Calculated properties

Within r2SCAN+D3(BJ)-ATM, CuS (P63mc) (-2.4% biaxial strain in the (0001) plane) is found to have a density of electronic states g(E) within roughly 0.4 eV on either side of the Fermi level of 0.719 states/eV per atom and an average in-plane stress (tensile positive) of -2.822 GPa.
tetragonal TiNbIn2 (No. 123) was studied in PET-OMAD-S (machine-learned potential), where its shear modulus (VRH average) equals 54.53 GPa, its Hill-averaged Young's modulus equals 141.6 GPa, its elastic stiffness c11 equals 145.0 GPa, its elastic stiffness c12 equals 110.7 GPa, its elastic stiffness c13 equals 89.87 GPa and its elastic stiffness c33 equals 180.0 GPa.